Calculated properties

Compound & System & Method & Remark & Pd 3d5/2 binding energy (referenced to the Fermi level, calibrated to one measured line) [eV] & ΔEB(Pd 3d5/2) relative to the substrate line [eV] \\
\hline
bare Pd(111) & surface Pd atom (bonded to 9 Pd, and to N of the adsorbate; 0.1 Å above the adsorbate-free surface's top heavy atom) beside reacted SiH(NMe2)3 (split into C6H18N3Si (on Pd) and H (on Pd)), coverage 0.95 per nm² & RPBE ΔSCF on r2SCAN+rVV10 geometries & its lab check passed, but had no case like this; other products may be lower & 335.37 & 0.28 \\